Simulation summary

| formula | space group | case | theory | remark | result | experimental value |
|---|---|---|---|---|---|---|
| ordered Ge0.375Si0.625 | P3m1 | neutral Ge_Si (site 3 of 5), 32-atom cell, Si-rich | DFT-PBEsol | - | E_form -0.10 eV | - |
| Bi2Sb2SeSTe4 | - | isolated sheet | PBE0@PBE | doubtful | valence band maximum below the vacuum level 6.30 eV | - |
| ZrTa | Cmmm | (010) surface, 9.5 Å film | DFT-PBEsol | doubtful | DOS(E_F) 1.504 states/eV per atom | - |
| ε-Au3In | - | - | DFT-PBEsol | - | average DOS within approximately ±0.2 eV of the Fermi level 0.305 states/eV per atom | - |
| MnSbSe2I | C2/m | Sn substituting for Sb, 16.7% Sn | DFT-HSE06 | - | net spin magnetisation per cell 29 μ_B | - |
| ordered Sb2S1.5Se1.5 | Pmc21 | Te_Se (5-fold site), 1 in 12 | revPBE+D3(BJ) | doubtful: it includes the strain energy of another functional's geometry | energy of substitution 0.34 eV | - |
| Y3In2Ga3N8 | Cm | - | DFT-PBEsol | - | maximum zone-centre vibrational frequency of the computational cell 606.5 cm⁻¹; harmonic mean of the directional hole effective masses 1.385 m₀ | - |
| ordered Sb2Se0.5Te2.5 | - | isolated sheet | HSE06@PBE | - | calculated width of the largest electronic gap close to E_F 0.905 eV; calculated HOMO-LUMO gap 0.905 eV | - |
| BaSr3Sc2Nb2O12 | P4mm | - | MACE-MPA-0 (machine-learned potential) | doubtful: the cell and its end members may not have kept one structure | ΔH_mix relative to Ba2ScNbO6 (P4/mmm) and Sr2ScNbO6 (P4/mmm) -0.661 meV atom⁻¹ | - |
| zinc tin nitride(100) | Pca21 | 11.8 Å film | DFT-PBE | - | surface energy per unit area 1.11 J m⁻² | - |
| 2H-WTe2 | P63/mmc | sheet, 2 layers | revTPSS | - | CBM depth below vacuum 3.67 eV | - |
| BaCl2 | - | (10-10) film, about 14 Å thick, with I for the outermost Cl | PBE+D3(BJ) | - | valence band maximum below the vacuum level 6.41 eV | - |
| ordered GaTe0.5S0.5 | - | isolated sheet | DFT (LDA) | doubtful | CBM depth below vacuum 4.53 eV | - |
| Hf2MnCo | P4/mmm | (110) surface, 4.4 Å film | DFT (LDA) | doubtful: it includes the strain energy of another functional's geometry | surface energy per unit area 2.55 J m⁻² | - |
| MnFeNi | I4mm | - | PET-OMat-S (machine-learned potential) | not the ground state | formation energy from the elements 0.02 eV per atom | - |
| AlCl3 | C2/m | sheet, 2 layers | rev-vdW-DF2 | - | energy of cleavage 0.21 J m⁻² | - |
| indium antimonide(110) | - | 9.2 Å film | DFT-PBEsol | - | valence band maximum below the vacuum level 4.58 eV | ionisation energy 4.77 eV (single crystal, (110) face, photoelectric threshold) |
| nickel(111) | - | 12.2 Å film | DFT-PBE | - | surface energy per unit area 1.93 J m⁻² | Ni (Fm-3m): mean surface energy 1.86 J/m² |
| Ta2W2CN3 | Cmm2 | neutral V_C, 32-atom cell, from the pure elements | MACE-MPA-0 (machine-learned potential) | - | E_form 1.47 eV | - |
| ordered LiCl0.75Br0.25 | C2/m | neutral Br_i, under +3% of biaxial strain in the (001) plane ({311} on the underlying cubic axes), 32-atom cell, from the pure elements | DFT-PBEsol | - | E_form 2.30 eV | - |
| PdNiSi2(010) | Pmn21 | 5.4 Å film | DFT-PBEsol | - | surface energy per unit area 1.94 J m⁻² | - |
| NbMoSe4 | Cm | isolated sheet, 2 layers | r2SCAN+D3(BJ) | - | vacuum work function 5.70 eV | - |
| Sr2HfSnO6 | I4/m | (100) surface, 11.5 Å film | DFT-PBE | - | mean nearest-neighbor separation 2.137 Å; film thickness (nucleus to nucleus) 10.81 Å; minimum atomic pair distance r_min 1.950 Å | - |
| SnCSi22 | Amm2 | - | GFN1-xTB (tight binding) | - | harmonic mean of the directional hole effective masses 0.359 m₀; Hill shear modulus 47.68 GPa; E_VRH 121.3 GPa; maximum zone-centre vibrational frequency of the computational cell 494.3 cm⁻¹; ΔH_mix relative to SnSi11 (Pmm2) and CSi11 (Pmm2) -4.759 meV atom⁻¹; Hill-averaged Poisson ratio 0.272 | - |